Computed values

DFT-LDA predicts that MnBaSb2O8 [C2/m] (spin spiral, turn angle 120°) has a maximum local spin moment of 2.538 μ_B and an energy relative to the solution from a ferromagnetic initial guess of -20.07 meV per Mn atom.
mBEEF gives FeRuSrO6 [P-31c] ((0001) in-plane biaxial strain of -3%) a maximum local spin moment of 2.399 μ_B.